DFT results

Task: estimate the DFT-r2SCAN result for the CuInTe2 (1 1 0) surface in No. 122.
Answer: ionization energy 4.82 eV

Q: What does DFT-r2SCAN give for the Mg2O4Ti (0 1 0) surface in No. 62?
A: The ionization energy is 5.90 eV.

Task: estimate the DFT-r2SCAN result for the (0001) surface of Li3Nd2ErSe2S4 in P-3m1 (remark: 4f levels left out).
Answer: ionization energy 4.70 eV

Task: estimate the DFT-r2SCAN result for the NdS2Tl (0001) surface in No. 166 (remark: 4f levels left out).
Answer: ionization energy 4.59 eV